| crystal | space group | case | theory | theoretical bandgap energy [eV] |
|---|---|---|---|---|
| cubic Ni4PdSc | F-43m, cubic | -3% strain applied along the [110] axis | SG4 | 0.00 |
| monoclinic HgZn2O3 | C2/m, monoclinic | - | CAM-B3LYP+SOC | 4.96 |